r2SCAN run on additional O atom in a-Ti35Al15N50, mean over cells (remark: not checked against measurements; the glass itself settled at a saddle, which makes this unsure; a most stable site has a host atom moved to another place, and a lower one may have been missed; leaves out a cell with no converged saddle; a learned potential made the glass) finished: zero-point correction to the activation energy of diffusion = -0.02 eV